DFT results

α-Al2O3 (R-3c), Fe interstitial (Fe_i), charge +3, spin 1/2, about Ci symmetry, nucleus: O with 4 Al at 1.85 to 1.97 Å, 3.27 Å from the atom with the most spin, mean of 2 alike | PBEsol on HSE06 geometries | ¹⁷O hyperfine coupling (A_xx + A_yy + A_zz)/3: -1.71 MHz | A_dip(¹⁷O) (A∥ = A_iso + 2A_dip): -0.74 MHz | ¹⁷O quadrupolar coupling constant C_Q: 2.38 MHz | ∫(ρ↑ − ρ↓) dV over the atom's Voronoi cell: 0.003 electrons
m-HfO2, vacancy on the O sublattice (VO), charge -2, spin 1, on the O site with 4 Hf at a mean 2.20 Å, about C1 symmetry, nucleus: O with 3 Hf at 2.02 to 2.12 Å, 3.81 Å from the atom with the most spin | r²SCAN on HSE06 geometries (remark: the ground state is unsure; in a test radical the isotropic part was over 25% off the all-electron value) | ¹⁷O hyperfine coupling (A_xx + A_yy + A_zz)/3: -4.74 MHz | A_dip(¹⁷O) (A∥ = A_iso + 2A_dip): -1.31 MHz
anatase TiO2 (I41/amd), Cu incorporated on the Ti sublattice (CuTi), charge -2, spin 1/2, about C2v symmetry, nucleus: O with 2 Ti at 1.86 to 1.93 Å and 1 Cu at 1.96 Å, 1.96 Å from the atom with the most spin, mean of 2 alike | DD-PBE0 on HSE06 geometries | ¹⁷O hyperfine coupling (A_xx + A_yy + A_zz)/3: -45.2 MHz | A_dip(¹⁷O) (A∥ = A_iso + 2A_dip): -8.99 MHz | ¹⁷O quadrupolar coupling constant C_Q: -2.15 MHz | ∫(ρ↑ − ρ↓) dV over the atom's Voronoi cell: 0.052 electrons
α-quartz SiO2, C interstitial (C_i), charge +1, spin 1/2, about C1 symmetry, nucleus: O with 2 Si at 1.58 to 1.64 Å, 3.03 Å from the atom with the most spin | DD-PBE0 on HSE06 geometries (remark: a lower, rearranged state exists) | ¹⁷O hyperfine coupling (A_xx + A_yy + A_zz)/3: -10.4 MHz | A_dip(¹⁷O) (A∥ = A_iso + 2A_dip): -3.74 MHz | ¹⁷O quadrupolar coupling constant C_Q: -5.55 MHz | ∫(ρ↑ − ρ↓) dV over the atom's Voronoi cell: 0.018 electrons
HfZrO4 (Pc), Ga incorporated on the Hf sublattice (GaHf), polar orthorhombic phase, Hf and Zr in alternate (001) planes, charge -2, spin 1/2, about C1 symmetry, nucleus: O with 2 Zr at 2.11 to 2.17 Å, 1 Hf at 2.18 Å and 1 Ga at 2.28 Å, 2.28 Å from the atom with the most spin | DD-PBE0 on HSE06 geometries (remark: this charge is never the stable one) | ¹⁷O hyperfine coupling (A_xx + A_yy + A_zz)/3: -82.9 MHz | A_dip(¹⁷O) (A∥ = A_iso + 2A_dip): -5.75 MHz | ¹⁷O quadrupolar coupling constant C_Q: 0.74 MHz | ∫(ρ↑ − ρ↓) dV over the atom's Voronoi cell: 0.058 electrons
rutile GeO2 (P42/mnm), N on O's site, charge 0, spin 1/2, about C2v symmetry, nucleus: O with 3 Ge at 1.87 to 1.91 Å, 2.69 Å from the atom with the most spin, mean of 4 alike | PBEsol on HSE06 geometries | ¹⁷O hyperfine coupling (A_xx + A_yy + A_zz)/3: -1.11 MHz | A_dip(¹⁷O) (A∥ = A_iso + 2A_dip): -3.72 MHz | ¹⁷O quadrupolar coupling constant C_Q: 7.46 MHz | ∫(ρ↑ − ρ↓) dV over the atom's Voronoi cell: 0.019 electrons
monoclinic ZrO2 (P21/c), Ti incorporated on the Zr sublattice (TiZr), charge +2, spin 1, about C1 symmetry, nucleus: O with 3 Zr at 2.04 to 2.16 Å, 2.78 Å from the atom with the most spin | HSE06 (remark: a lower, rearranged state exists) | ¹⁷O hyperfine coupling (A_xx + A_yy + A_zz)/3: -2.48 MHz | A_dip(¹⁷O) (A∥ = A_iso + 2A_dip): -2.61 MHz | ¹⁷O quadrupolar coupling constant C_Q: 0.74 MHz | EFG asymmetry (V_xx − V_yy)/V_zz: 0.38 | ∫(ρ↑ − ρ↓) dV over the atom's Voronoi cell: 0.028 electrons | site-projected net spin of s character (PAW sphere): 0.001 electrons
bixbyite In2O3 (Ia-3), N incorporated on the O sublattice (NO), charge 0, spin 1/2, about C1 symmetry, nucleus: O with 4 In at 2.15 to 2.25 Å, 2.89 Å from the atom with the most spin | PBEsol on HSE06 geometries | ¹⁷O hyperfine coupling (A_xx + A_yy + A_zz)/3: -3.33 MHz | A_dip(¹⁷O) (A∥ = A_iso + 2A_dip): -7.40 MHz | ¹⁷O quadrupolar coupling constant C_Q: 2.29 MHz | ∫(ρ↑ − ρ↓) dV over the atom's Voronoi cell: 0.043 electrons
cubic Y2O3 (Ia-3), vacancy on the O sublattice (VO), charge +1, spin 1/2, about C1 symmetry, nucleus: O with 4 Y at 2.17 to 2.35 Å, 6.23 Å from the atom with the most spin | r²SCAN on HSE06 geometries (remark: in a test radical the isotropic part was over 25% off the all-electron value) | ¹⁷O hyperfine coupling (A_xx + A_yy + A_zz)/3: -8.81 MHz | A_dip(¹⁷O) (A∥ = A_iso + 2A_dip): -1.46 MHz
InGaZnO4 (P2/m), H–vacancy complex (H_i–V_Ga), Ga and Zn ordered in rows, charge -1, spin 1/2, about C1 symmetry, nucleus: O with 2 Ga at 1.89 to 2.18 Å and 2 Zn at 1.98 to 1.99 Å, 2.55 Å from the atom with the most spin | HSE06 (remark: this charge is never the stable one) | ¹⁷O hyperfine coupling (A_xx + A_yy + A_zz)/3: -24.0 MHz | A_dip(¹⁷O) (A∥ = A_iso + 2A_dip): -15.6 MHz | ∫(ρ↑ − ρ↓) dV over the atom's Voronoi cell: 0.088 electrons | site-projected net spin of s character (PAW sphere): 0.004 electrons | N_p↑ − N_p↓ in the atom's PAW sphere: 0.080 electrons
beta-Ga2O3 (C2/m), Ni incorporated on the Ga sublattice (NiGa), charge 0, spin 1/2, on the Ga site with 6 O at a mean 2.00 Å, about C1 symmetry, nucleus: O with 2 Ga at 1.81 to 1.90 Å and 1 Ni at 2.03 Å, 2.03 Å from the atom with the most spin | DD-PBE0 on HSE06 geometries | ¹⁷O hyperfine coupling (A_xx + A_yy + A_zz)/3: -65.2 MHz | A_dip(¹⁷O) (A∥ = A_iso + 2A_dip): -15.8 MHz | ¹⁷O quadrupolar coupling constant C_Q: 5.13 MHz | ∫(ρ↑ − ρ↓) dV over the atom's Voronoi cell: 0.090 electrons
wurtzite ZnO (P63mc), vacancy–Ga complex (VZn–GaZn), charge +1, spin 1, about Cs symmetry, nucleus: O with 4 Zn at 1.96 to 1.98 Å, 3.02 Å from the atom with the most spin, mean of 2 alike | HSE06 | ¹⁷O hyperfine coupling (A_xx + A_yy + A_zz)/3: -1.85 MHz | A_dip(¹⁷O) (A∥ = A_iso + 2A_dip): -2.72 MHz | ¹⁷O quadrupolar coupling constant C_Q: -0.56 MHz | EFG asymmetry (V_xx − V_yy)/V_zz: 0.27 | ∫(ρ↑ − ρ↓) dV over the atom's Voronoi cell: 0.029 electrons | site-projected net spin of s character (PAW sphere): 0.001 electrons
antiferrodistortive SrTiO3, Al incorporated on the Ti sublattice (AlTi), charge +1, spin 1, about C1 symmetry, nucleus: O with 1 Al at 1.94 Å, 1 Ti at 2.15 Å and 3 Sr at 2.75 to 2.82 Å, with the most spin, mean of 2 alike | r²SCAN on HSE06 geometries (remark: some of the distortion may be the host's own; in a test radical the isotropic part was over 25% off the all-electron value) | ¹⁷O hyperfine coupling (A_xx + A_yy + A_zz)/3: -32.4 MHz | A_dip(¹⁷O) (A∥ = A_iso + 2A_dip): -43.1 MHz